Calculated properties

At the r2SCAN+rVV10 level, CdIn₂GeAs₄ (space group I4̄2m) shows an energy of formation of -0.24 eV/atom.

At the r2SCAN+U+rVV10 level, CrMoF7 (space group P-1) shows an energy of formation of -2.84 eV/atom.

According to r2SCAN, CaAlO2 (space group P21/c) has an energy of formation of -2.97 eV/atom.

According to r2SCAN, Zr₂VSi (space group P4/nmm) has an energy of formation of -0.53 eV/atom.

At the r2SCAN+rVV10 level, BiCu₃O₄ (space group P2₁/m) shows an energy of formation of -0.87 eV/atom.

At the r2SCAN+rVV10 level, Lu₂HgSiO₆ (space group C2/c) shows an energy of formation of -2.96 eV/atom.

According to r2SCAN+rVV10, SrAuAs (space group P6₃/mmc) has an energy of formation of -1.05 eV/atom.

At the r2SCAN level, NbMn₂Rh₃ (space group P6̄m2) shows an energy of formation of -0.30 eV/atom.

At the r2SCAN+rVV10 level, TiSn3Sb5 (space group Pmmm) shows an energy of formation of -0.08 eV/atom.

According to r2SCAN+rVV10, Ti3CSb (space group Cmcm) has an energy of formation of -0.80 eV/atom.

At the r2SCAN+rVV10 level, Ag5SbPON (space group P1) shows an energy of formation of -0.39 eV/atom.

At the r2SCAN level, Ba2CuO2(BO3) (space group C2/m) shows an energy of formation of -2.37 eV/atom.

According to r2SCAN, SrSmCrRuO₆ (space group P2₁) has an energy of formation of -2.59 eV/atom.

At the r2SCAN+rVV10 level, MnSi2Bi (space group P-1) shows an energy of formation of -0.09 eV/atom.

According to r2SCAN+U, CuVF4 (space group P21/c) has an energy of formation of -2.49 eV/atom.

According to r2SCAN+rVV10, InGa3Se6 (space group P32) has an energy of formation of -0.68 eV/atom.